DFT results

We ran PBEsol on r²SCAN geometries on molybdenum in place of an ruthenium atom in amorphous Ru50Ta50 (mean over sites) (remark: not checked against measurements; a learned potential made the glass; only 1 site gave a value; sites were chosen for an easy hop of the host's atom) and found that its E_bind to an adjacent Ru vacancy (> 0 for attraction) is -0.10 eV.
When Ga on Ru's site in amorphous Ru46W28N26 (mean over sites) is calculated with RPBE on r²SCAN geometries (remark: not checked against measurements; a learned potential made the glass; only 2 sites gave a value; sites were chosen for an easy hop of the host's atom), the E_bind to an adjacent Ru vacancy (> 0 for attraction) is 0.32 eV.